Simulation summary

| Crystal | Symmetry | Case | Method | Calculated occupied-unoccupied gap [eV] |
|---|---|---|---|---|
| Ca2AsCl | P3m1 | neutral Ca vacancy (4-fold site), under +1.5% of biaxial strain in the (0001) plane (on the ordered crystal's own axes), 36-atom cell | DFT-PBEsol | 0.099 |
| Al8As2N5P | P1 | dopants close together | HSEsol | 0.000 |
| ordered In0.6Al0.4As | R3m | Pb_In center (site 2 of 3), substitution level 1/12 | r2SCAN+rVV10 | 0.000 |
| Ge2SeSnTe2 | P3m1 | Te_i^0 center, supercell size: 24 atoms | TPSS | 0.000 |
| AlAsIn2Sb2 | Imm2 | Se_Sb center (next to 4 In), 25% Se-doped, -4.5% (001) epitaxial strain ({001} in tetragonal indexing) | DFT-PBE | 0.000 |
| Br3ClH8Li4O4 | Pm | Ni_Li center (site 3 of 3), Ni doping level: 12.5% | PBE+U | 1.252 |
| Cd2Hg3Te5 | R3m | Al substituting for Hg (site 3 of 3), 16.7% Al | DFT-PBEsol | 0.000 |
| ordered MoS0.5Se0.5Te | P3m1 | P_S center, substitution level 1/4 | DFT (LDA) | 0.000 |